First-principles data

compound, symmetry, case, method, remark, result, lab value
O₂P, "Im-3, no. 204", -, TASK, doubtful, electron band mass 8.74 m_0, -
Cd₃Mg₄SSe₆, "Cm, no. 8", -, hybrid DFT (HSE06), -, calculated Eg^dir 2.559 eV, -
corundum-type indium(III) oxide, "R-3c, no. 167", +6.75% [1-100]/[11-20] shear strain, r2SCAN+D4, -, electron band mass 0.19 m_0, "unstrained In2O3 (cubic, Ia-3): electron mass = 0.3 m_e"
C₆H₅FN₂S₂, "P2₁/c, no. 14", -, DD-r2SCANH, -, calculated Eg^dir 5.401 eV, -
Al₃CoNiRu, "P-3m1, no. 164", ordered P-3m1 structure with 100% unlike-atom pairs, DFT (PBEsol), -, electronic density of states near the Fermi level (within about 0.4 eV) 0.431 states/eV per atom; energy relative to the P3m1 ordering -1.367 meV/atom, -
zinc thiogallate, "Fd-3m, no. 227", -, hybrid DFT (HSE06), -, calculated Eg^dir 2.542 eV; harmonic mean of the directional hole effective masses 0.665 m_0, -
KS₂Sm, "R-3m, no. 166", -, hybrid DFT (HSE06), -, calculated band gap 0.00 eV, -
ullmannite-type BiIrSe, -, uniaxial strain ε = +0.8% along [111], DFT (PBEsol), -, calculated Eg^dir 0.975 eV, -